Simulation summary

formula, symmetry, functional, result
V4Mo3Pd, P4/mmm, DFT (r2SCAN), distance between the nearest vanadium and molybdenum atoms 2.62 Å; distance between the nearest vanadium and palladium atoms 2.67 Å
orthorhombic ScAmSe3, "Cmcm, #63", DFT (r2SCAN), magnetic moment at the Am site 6.06 μB